## KCu3S2 (space group P-3m1), element: K
r2SCAN, harmonic results
single-axis r.m.s. atomic displacement √⟨u²⟩ of K at T = 298 K (r2SCAN meta-GGA): 0.175 Å

## K6NaAuSe3 (space group P6_3mc, No. 186), element: K
r2SCAN+rVV10, harmonic results
single-axis r.m.s. atomic displacement √⟨u²⟩ of K at T = 298 K (r2SCAN meta-GGA): 0.174 Å